Computed values

Crystal & Symmetry & Case & Functional & Highest spin moment of any atom [Bohr magnetons] \\
\hline
Co$_2$PdCu$_2$ & C2/m & parallel spin alignment & AM05 & 1.625 \\